DFT results

Calculations on Ag2Al3CuMo2 in P4mm, tetragonal with HSE06 yield a mean density of states in a window of roughly ±0.2 eV centred on E_F of 0.290 states/eV per atom, a Voigt–Reuss–Hill shear modulus of 62.79 GPa, a Young's modulus (Voigt–Reuss–Hill average) of 164.9 GPa, a C11 of 203.9 GPa, a C12 of 149.3 GPa and a C13 of 102.2 GPa. Calculations on Co5CuNi2 in Cmmm, orthorhombic with LDA yield a mean density of states in a window of roughly ±0.2 eV centred on E_F of 1.080 states/eV per atom, a spin polarization P close to the Fermi level of -67.74 %, a Voigt–Reuss–Hill shear modulus of 120.5 GPa, a Young's modulus (Voigt–Reuss–Hill average) of 312.1 GPa, a highest spin moment of any atom of 1.581 μ_B and a magnetocrystalline anisotropy energy (MAE, easy axis positive) of 0.037 meV atom⁻¹. Calculations on Ta5Mo in Cmmm with HSE06 yield a mean density of states in a window of roughly ±0.2 eV centred on E_F of 0.822 states/eV per atom. With r2SCAN+D3(BJ), we obtain for AlBa3GeSn2 in Imm2, orthorhombic (-3% uniaxial strain along [100]) a mean density of states in a window of roughly ±0.2 eV centred on E_F of 0.487 states/eV per atom, an elastic strain energy of 6.695 meV atom⁻¹ and a uniaxial tensile stress (negative in compression) of -2.079 GPa. With vdW-DF-cx, we obtain for B2 cobalt monosilicide (+1% uniaxial strain along [111]) a mean density of states in a window of roughly ±0.2 eV centred on E_F of 0.923 states/eV per atom, an average Fermi velocity of 2.476 10⁵ m/s, a spin polarization P close to the Fermi level of -50.71 % and a highest spin moment of any atom of 0.434 μ_B. With MN15-L, we obtain for Ni3Sn in P63/mmc, hexagonal a mean density of states in a window of roughly ±0.2 eV centred on E_F of 0.529 states/eV per atom. Calculations on B3N in Cmmm with rev-vdW-DF2 yield a mean density of states in a window of roughly ±0.2 eV centred on E_F of 0.134 states/eV per atom. Calculations on Ga2LaMgNi2 in P-3m1, trigonal (+2.4% biaxial strain in the (0001) plane) with HSE06 yield a mean density of states in a window of roughly ±0.2 eV centred on E_F of 0.436 states/eV per atom. With PBEsol, we obtain for Ni7Pb in Fm-3m, cubic a mean density of states in a window of roughly ±0.2 eV centred on E_F of 1.444 states/eV per atom, a spin polarization P close to the Fermi level of -63.17 % and a highest spin moment of any atom of 0.581 μ_B. Calculations on Fe4PtPd in F-43m (spins up-up-down-down) with mBEEF yield a mean density of states in a window of roughly ±0.2 eV centred on E_F of 0.955 states/eV per atom, a highest spin moment of any atom of 2.698 μ_B and a relative energy ΔE (FM start = 0) of 334.0 meV per Fe atom. Calculations on Al2NbNi2Pt3 in P3m1, trigonal with HSE06 yield a mean density of states in a window of roughly ±0.2 eV centred on E_F of 0.360 states/eV per atom. Calculations on Fe5Sc4Zr in P4/mmm, tetragonal (at 6 GPa) with r2SCAN+rVV10 (remark: doubtful) yield a mean density of states in a window of roughly ±0.2 eV centred on E_F of 1.105 states/eV per atom, a spin polarization P close to the Fermi level of -53.98 % and a highest spin moment of any atom of 2.422 μ_B. With r2SCAN, we obtain for GeSi2TaW2 in Amm2, orthorhombic (at 10 GPa) a mean density of states in a window of roughly ±0.2 eV centred on E_F of 0.530 states/eV per atom. With PBEsol, we obtain for LiNi4Sb2 in R-3m, rhombohedral a mean density of states in a window of roughly ±0.2 eV centred on E_F of 0.778 states/eV per atom. With PBEsol, we obtain for CoHfMnRh in F-43m, cubic (+1% uniaxial strain along [001], other dimensions held) a mean density of states in a window of roughly ±0.2 eV centred on E_F of 0.527 states/eV per atom, an average Fermi velocity of 3.128 10⁵ m/s, a spin polarization P close to the Fermi level of 12.20 %, a highest spin moment of any atom of 3.443 μ_B, an elastic strain energy of 0.884 meV atom⁻¹ and a uniaxial tensile stress (negative in compression) of 2.079 GPa. Calculations on As2In5N3 in I4/mmm, tetragonal with rSCAN yield a mean density of states in a window of roughly ±0.2 eV centred on E_F of 0.388 states/eV per atom. With rev-vdW-DF2, we obtain for Al2Au2SrZn2 in R-3m, rhombohedral a mean density of states in a window of roughly ±0.2 eV centred on E_F of 0.432 states/eV per atom. With PBEsol, we obtain for CNP2Sc3Si in Pm, monoclinic a mean density of states in a window of roughly ±0.2 eV centred on E_F of 0.059 states/eV per atom. Calculations on Al4CoRu2 in R-3m, rhombohedral with r2SCAN yield a mean density of states in a window of roughly ±0.2 eV centred on E_F of 0.491 states/eV per atom, a Voigt–Reuss–Hill shear modulus of 68.66 GPa, a Young's modulus (Voigt–Reuss–Hill average) of 181.3 GPa, a C11 of 277.9 GPa, a C12 of 126.9 GPa and a C13 of 105.4 GPa. With LDA, we obtain for NScSn in P-6m2, hexagonal (at 10 GPa) a mean density of states in a window of roughly ±0.2 eV centred on E_F of 0.222 states/eV per atom. Calculations on OPSe in I4/mmm, tetragonal with PBEsol yield a mean density of states in a window of roughly ±0.2 eV centred on E_F of 0.164 states/eV per atom. Calculations on NiPdPt2Zr4 in Pm, monoclinic (+0.8% biaxial strain in the (001) plane) with r2SCAN+rVV10 yield a mean density of states in a window of roughly ±0.2 eV centred on E_F of 0.704 states/eV per atom. With TPSS, we obtain for Co3GeSi2Ti3 in P-6, hexagonal (+3% uniaxial strain along [0001]) a mean density of states in a window of roughly ±0.2 eV centred on E_F of 0.668 states/eV per atom. With r2SCAN, we obtain for Hf3IrCu2Al3 in P-62m (at 12 GPa) a mean density of states in a window of roughly ±0.2 eV centred on E_F of 0.582 states/eV per atom.